rubidium actinium osmium oxide (Rb₂AcOsO₆) in No. 225
functional: DFT (r2SCAN)
magnetisation: 0.069 T
spin polarisation at Fermi level: 88 %

intermetallic FePt₈Al₂ in No. 12
functional: DFT (r2SCAN)
magnetisation: 0.29 T
spin polarisation at Fermi level: -16 %

niobium nickel arsenide (NbNi₉As₂) in No. 123
functional: DFT (r2SCAN)
magnetisation: 0.16 T
spin polarisation at Fermi level: 11 %

V5Ga4 in I4/mmm
functional: DFT (r2SCAN)
magnetisation: 0.086 T
spin polarisation at Fermi level: 50 %

BaMo₂(P₂O₇)₂ in No. 15
functional: r2SCAN+U
magnetisation: 0.13 T

intermetallic Pd₇CuAu₄ in No. 2
functional: DFT (r2SCAN)
magnetisation: 0.039 T
spin polarisation at Fermi level: -30 %

hafnium titanium telluride (HfTi₂Te₄) in No. 12
functional: r2SCAN+rVV10
magnetisation: 0.12 T
spin polarisation at Fermi level: 34 %

perovskite-type CeRh₃B
functional: DFT (r2SCAN)
magnetisation: 0.027 T
spin polarisation at Fermi level: 87 %

lanthanum yttrium arsenide (LaYAs) in No. 139
functional: r2SCAN+rVV10
magnetisation: 0.073 T
spin polarisation at Fermi level: -2 %

Cs4RbCd3F12 in Im-3m
functional: DFT (r2SCAN)
magnetisation: 0.030 T
spin polarisation at Fermi level: -96 %

potassium titanium sulfide (K₅Ti₂S₆) in No. 15
functional: r2SCAN+rVV10
magnetisation: 0.030 T

intermetallic W₂MnNi₉ in No. 123
functional: DFT (r2SCAN)
magnetisation: 0.59 T
spin polarisation at Fermi level: 77 %

VP₂O₇ in No. 14
functional: r2SCAN+U
magnetisation: 0.093 T

gold plutonium chloride (Au₂PuCl₆) in No. 15
functional: r2SCAN+rVV10
magnetisation: 0.20 T
spin polarisation at Fermi level: 62 %

rock-salt EuTe in Fm-3m
functional: r2SCAN+rVV10
magnetisation: 1.18 T
spin polarisation at Fermi level: 99 %

rubidium vanadium chloride (Rb₂V₃Cl₈) in No. 12
functional: r2SCAN+U+rVV10
magnetisation: 0.099 T

scandium cobalt aluminum boride (Sc₂Co₅AlB₂) in No. 127
functional: DFT (r2SCAN)
magnetisation: 0.015 T
spin polarisation at Fermi level: -5 %

gadolinium yttrium oxide (GdY₇O₁₂) in No. 24
functional: DFT (r2SCAN)
magnetisation: 0.27 T

KCa(CO₃)₂ in No. 15
functional: DFT (r2SCAN)
magnetisation: 0.085 T
spin polarisation at Fermi level: -100 %

BaGa(PO₄)₂ in No. 147
functional: DFT (r2SCAN)
magnetisation: 0.073 T
spin polarisation at Fermi level: -100 %

intermetallic La₂MgNi₉ in No. 160
functional: DFT (r2SCAN)
magnetisation: 0.14 T
spin polarisation at Fermi level: -48 %

intermetallic VCo₃Pt₁₂ in No. 123
functional: DFT (r2SCAN)
magnetisation: 0.53 T
spin polarisation at Fermi level: 7 %

KPu(SO4)2 in P-1
functional: r2SCAN+U
magnetisation: 0.37 T

Na2SrVO(PO4)2 in Pnma
functional: r2SCAN+U
magnetisation: 0.065 T